Computed values

We ran r²SCAN on interstitially incorporated C close to where the SiO2 film meets the 4H-SiC(11-20) substrate (in amorphous SiO2, 2.5 Å from interface 2, coordinated by 2 O and 1 Si in charge state +2 and by 2 O and 1 Si in charge state -2) (remark: one site in one model; shallow levels aren't counted; includes a wider rearrangement of the stack; its rebonding leaves an atom further out short of a bond; the defect moves or rebonds away from this site) and found that its q(E_F = E_VBM), 4H-SiC is 1 e and its most stable charge state when E_F lies at the CBM of 4H-SiC is -1 e.